Simulation summary

[DFT (r2SCAN)] interstitial H near the a-Al2O3/a-SiO2 interface, 4.9 Å deep in the amorphous Al2O3 measured from interface #2, number of bonds: 1 to O for charge +1 e, 2 to Al for charge -1 e (remark: one site in one model; includes a wider rearrangement of the stack; not converged with the cell's size; the same calculation in HSE06 missed its lab check): defect level (+1/-1) above EV of a-Al2O3 = 2.79 eV